According to r²SCAN, AgHgBr3 (space group Cc) has a formation energy per atom of -0.5 eV/atom.
According to r²SCAN+rVV10, rubidium technetium iodide (Rb2TcI6) (space group Fm-3m) has a max. atomic moment of 2.35 μB, a Js of 0.00 T and an E(lowest non-FM order) − E(FM) of -16 meV per magnetic atom.